Computed values

crystal & symmetry & system & method & aluminum-27 nuclear quadrupole coupling eQV_zz/h [MHz] & Voronoi spin population of the atom [electrons] \\
\hline
wurtzite aluminum nitride & No. 186 & (Si(Al) + Be(Al)) complex, charge +1, spin 1/2, about Cs symmetry, nucleus: Al with 4 N at 1.87 to 1.89 Å, 1.89 Å from the atom with the most spin & r2SCAN on HSE06 geometries & 4.12 & -0.002 \\